DFT results

PET-OMat-S (machine-learned potential) predicts that rhombohedral CuNiLa2O6 in R-3 has a cell volume per atom of 11.9 A^3/atom.

HSE06 predicts that a neutral Al-on-P antisite defect (site 3 of 4) in orthorhombic AlIn5P6 in Pmm2 (24-atom supercell) (remark: doubtful: the moment doesn't fit the electron count, so bands are partly filled on this k-mesh) has a computed max. energy gap near EF of 0.323 eV, a computed HOMO-LUMO energy gap ΔEHL of 0.000 eV, a total spin magnetic moment of the cell of 0.500 μ_B and a max. atomic spin moment ms of 0.087 μ_B.

HSE06 gives a neutral N interstitial in LaNi6Ge4 in P-6m2 (33-atom cell, from the pure elements) (remark: doubtful: it includes the strain energy of another functional's geometry) an E_f of 1.53 eV.

LDA predicts that a neutral Ga-on-Pt antisite defect in rhombohedral GaPt3O8 in R-3m (24-site supercell, all Δμ = 0 relative to the elemental phases) (remark: doubtful: it includes the strain energy of another functional's geometry) has an E_f of -2.29 eV.

LAK gives H substituting for O (5-fold site) in Rb2Sb2Al2O7 in P-3m1 (1 in 14) a total spin magnetic moment of the cell of 1 μ_B and a max. atomic spin moment ms of 0.296 μ_B.

r2SCAN+SOC gives a substitutional W impurity at the vanadium site in hexagonal VB2 (substitution level 1/8) an energy of substitution of 2.03 eV.

HSE06 gives tetragonal Ag2Cs3Cl3Br2 in I4/mmm a lattice parameter a of 5.241 angstrom, a lattice parameter c of 27.64 angstrom, a volumetric mass density of 3.853 g/cc, a mean nearest-neighbor separation of 3.016 angstrom and an average distance between Br and its 4 nearest neighbours of 2.812 angstrom.

PET-OMat-S (machine-learned potential) predicts that a substitutional Cd impurity at the Sn site in L12 SnPt3 (substitution level 1/8) has an energy of substitution of 0.42 eV.

r2SCAN predicts that a neutral Si-on-W antisite defect in trigonal WNbSiC3 in P3m1 (24-atom supercell) has a mean radial displacement of the defect's first coordination shell (positive outward) of -0.224 angstrom and a maximum host-atom displacement Δr_max of 0.280 angstrom.

PBEsol predicts that a neutral Cu self-interstitial in orthorhombic Cu2BaSi in Pmmn (32-atom supercell) has an electronic DOS in a window of about ±0.4 eV centered on the Fermi energy of 0.455 states/eV per atom.

r2SCAN+D3(BJ) gives a substitutional As impurity at the S site in trigonal Ga4TeSe2S in P3m1 (substitution level 1/4) (remark: doubtful) an energy of substitution of 1.47 eV.

PBEsol gives orthorhombic Ni2CaO5 in Pmmn (remark: doubtful) an incompressibility of 97 GPa.